{"compound": "Mn3Co4Al", "space_group": "Im-3m", "system": "pair: Al Mn", "method": "a learned potential, in random cells that it relaxed and DFT didn't", "chemical ordering energy from an ML potential on its own optimized structures, without DFT reoptimization [meV per atom]": 4}
{"compound": "Cu2ZnGeSe2S2", "space_group": "Pmn2_1", "system": "pair: Cu Zn", "method": "a learned potential, in random cells that it relaxed and DFT didn't", "chemical ordering energy from an ML potential on its own optimized structures, without DFT reoptimization [meV per atom]": 18}
{"compound": "Ta9VO25", "space_group": "I-4", "system": "pair: Ta V", "method": "a learned potential, in random cells that it relaxed and DFT didn't", "chemical ordering energy from an ML potential on its own optimized structures, without DFT reoptimization [meV per atom]": 38}
{"compound": "ZnIn2SnP4", "space_group": "I-42m", "system": "pair: Sn Zn", "method": "a learned potential, in random cells that it relaxed and DFT didn't", "chemical ordering energy from an ML potential on its own optimized structures, without DFT reoptimization [meV per atom]": 45}
{"compound": "MnFe2Sn3", "space_group": "Cmmm", "system": "pair: Fe Mn", "method": "a learned potential, in random cells that it relaxed and DFT didn't", "chemical ordering energy from an ML potential on its own optimized structures, without DFT reoptimization [meV per atom]": 6}
{"compound": "FeAlSi", "space_group": "I4mm", "system": "pair: Al Si", "method": "a learned potential, in random cells that it relaxed and DFT didn't", "chemical ordering energy from an ML potential on its own optimized structures, without DFT reoptimization [meV per atom]": 23}
{"compound": "Sc4SbTe3", "space_group": "P63/mmc", "system": "pair: Sb Te", "method": "a learned potential, in random cells that it relaxed and DFT didn't", "chemical ordering energy from an ML potential on its own optimized structures, without DFT reoptimization [meV per atom]": 9}
{"compound": "kesterite Ag2ZnGeS4", "system": "pair: Ag Zn", "method": "a learned potential, in random cells that it relaxed and DFT didn't", "chemical ordering energy from an ML potential on its own optimized structures, without DFT reoptimization [meV per atom]": 39}
{"compound": "MnRuAs", "space_group": "P-62m", "system": "pair: Mn Ru", "method": "a learned potential, in random cells that it relaxed and DFT didn't", "chemical ordering energy from an ML potential on its own optimized structures, without DFT reoptimization [meV per atom]": 142}